{"compound": "indium monosulfide", "system": "2D form, 180°-twisted bilayer, S-on-S stacking", "method": "PBE+D3(BJ)", "ionization potential (IP) [eV]": 6.2}